Calculated properties

## InYOSe2 in P4/nmm, tetragonal
r2SCAN results
formation energy: -2.01 eV per atom

## AlGaSc3N5 in R3m, rhombohedral, ε_[0001] = +3%, uniaxial
PBEsol results
static dielectric constant: 12.4